Calculated properties

Formula, Symmetry, Functional, Result
TiIr4Ga3 intermetallic, No. 51, r2SCAN, avg. Bader vol. (Ti) 8.5 Å³; avg. Bader vol. (Ir) 18.5 Å³; avg. Bader vol. (Ga) 10.2 Å³
Nb2Co3Zn intermetallic, No. 194, r2SCAN, C_abs/V of a small sphere in water (400–700 nm) 11 μm²/μm³; C_abs/V of a small sphere in water (700–1350 nm) 3.6 μm²/μm³
MgNiB4 (magnesium nickel boride), No. 55, r2SCAN, DOS(E_F) 0.30 per eV per atom
LaCuAsP, No. 44, r2SCAN, distance between the nearest copper and phosphorus atoms 2.34 Å; distance between the nearest arsenic and phosphorus atoms 2.36 Å; distance between the nearest lanthanum and copper atoms 3.11 Å